{"compound": "bulk solid Cr(C6H6)(CO)3", "system": "molecular crystal, SG P21/m, 2 f.u./primitive cell", "method": "rev-vdW-DF2", "remark": "this method missed its lab check on differences between like compounds; probably too high, as the crystal has no thermal expansion or disorder", "entropy change on sublimation at 298 K and 1 bar [J/(mol K)]": 194}
{"compound": "phase change Mo2O2Cl8 (solid) → Mo2O2Cl8 (gas)", "system": "molecular crystal in the P-1 structure, primitive cell of 1 formula unit", "method": "rev-vdW-DF2", "remark": "this method missed its lab check on differences between like compounds; probably too high, as the crystal has no thermal expansion or disorder", "entropy change on sublimation at 298 K and 1 bar [J/(mol K)]": 207}
{"compound": "solid C2H4Cl6Ge2 (SMILES [Cl][Ge]([Cl])([Cl])[CH2][CH2][Ge]([Cl])([Cl])[Cl])", "system": "molecular solid, P21/c, 2 f.u. per primitive cell, assumed isostructural with the silicon analogue", "method": "rev-vdW-DF2", "remark": "this method missed its lab check on differences between like compounds; probably too high, as the crystal has no thermal expansion or disorder", "entropy change on sublimation at 298 K and 1 bar [J/(mol K)]": 207}
{"compound": "process 1/2 In2I6 (solid) → InI3 (gas)", "system": "molecular solid, P21/c, 2 f.u. per primitive cell, assumed isostructural with the gallium analogue", "method": "rev-vdW-DF2", "remark": "this method missed its lab check on differences between like compounds; probably too high, as the crystal has no thermal expansion or disorder; the real compound may be bridged, and far less volatile", "entropy change on sublimation at 298 K and 1 bar [J/(mol K)]": 177}
{"compound": "solid Zr(C13H14)Br2 (C13H14 has SMILES CC(C)(c1ccc[cH-]1)c1ccc[cH-]1)", "system": "molecular crystal, SG P21/m, 2 f.u./primitive cell", "method": "rev-vdW-DF2", "remark": "this method missed its lab check on differences between like compounds; probably too high, as the crystal has no thermal expansion or disorder", "entropy change on sublimation at 298 K and 1 bar [J/(mol K)]": 200}
{"compound": "the sublimation 1/2 Cu2(iPr-amd)2(s) → CuC8H17N2(g)", "system": "molecular crystal, space group C2/c, 4 formula units per primitive cell", "method": "rev-vdW-DF2", "remark": "this method missed its lab check on differences between like compounds; probably too high, as the crystal has no thermal expansion or disorder; a very soft mode may overstate the entropy and pressure", "entropy change on sublimation at 298 K and 1 bar [J/(mol K)]": 242}
{"compound": "sublimation Al2(C4H10NO)2(Me)4(s) → Al2(C4H10NO)2(Me)4(g) (C4H10NO has SMILES CNCCC[O-])", "system": "molecular crystal, SG P21/c, 2 f.u./primitive cell", "method": "rev-vdW-DF2", "remark": "this method missed its lab check on differences between like compounds; probably too high, as the crystal has no thermal expansion or disorder", "entropy change on sublimation at 298 K and 1 bar [J/(mol K)]": 231}
{"compound": "solid Ga(C3H9OP)Cl3 (C3H9OP has SMILES CP(C)(C)=O)", "system": "molecular crystal, space group Cc, 2 formula units per primitive cell", "method": "rev-vdW-DF2", "remark": "this method missed its lab check on differences between like compounds; probably too high, as the crystal has no thermal expansion or disorder", "entropy change on sublimation at 298 K and 1 bar [J/(mol K)]": 207}